DFT results

Crystal; Case; Theory; Remark; Result
hydroxylated (001) surface of anatase TiO2 with 4.7 terminal OH groups per nm²; "surface O atom (bonded to 2 H and Ti; donating 2 H bonds to Cl; 0.4 Å above the adsorbate-free surface's top heavy atom) beside intact adsorbed TiCl4, adsorbate coverage of 0.78 per nm²"; PBEsol ΔSCF on r2SCAN+rVV10 geometries; "its lab check passed, but had no case like this; the real surface's full reconstruction is left out; a bond of the surface opens"; "E_B(O 1s) (adsorbate-free surface E_vac = 0, calibrated to one experimental line) 539.66 eV; oxygen 1s core-electron binding energy shift (ΔCEBE) from the same level in the substrate 3.97 eV"
adsorbed CH2CO on Rh(100); -; RPBE//rev-vdW-DF2; the same calculation in rev-vdW-DF2 missed its lab check on binding energies; "adsorption free energy in the harmonic approximation at 200 °C and 10 Pa 0.16 eV; adsorption free energy in the harmonic approximation at 300 °C and 10 Pa 0.44 eV; adsorption free energy in the harmonic approximation at 400 °C and 10 Pa 0.72 eV"
non-crystalline As2Se3; reaction As-As + H2 → As-H + H-As of one molecule with one As-As bond, at one 2.51 Å bond picked for a low transition state and as typical, with the attacked As bonded to 1 Se and 2 As, and the leaving As to 2 Se and 1 As at angles of 89° and 107° to the bond, with the molecule beside it, before it reacts; r2SCAN+rVV10; a learned potential made the glass; "QTAIM charge of the attacked As center 0.18 e; AIM charge on the departing arsenic atom 0.40 e; Bader effective charge of the attacking H atom from the molecule 0.00 e; Bader effective charge of the H atom that undergoes transfer -0.02 e"
*CH3CHCHC → *CH2CHCHC + *H over Co(0001); -; harmonic transition-state theory on RPBE//rev-vdW-DF2; -; "log10 of the forward rate constant in s⁻¹ at 200 °C 7.3; log10 of the forward rate constant in s⁻¹ at 300 °C 8.2; log10 of the forward rate constant in s⁻¹ at 400 °C 8.9; lg(k_rev/s⁻¹) at 300 °C, site-normalised, unit coverages 7.3"